Simulation summary

Q: What does DFT (r2SCAN) give for C2SbZr3 (space group P6_3/mmc, no. 194)?
A: The V/N is 16.3 Å3/atom.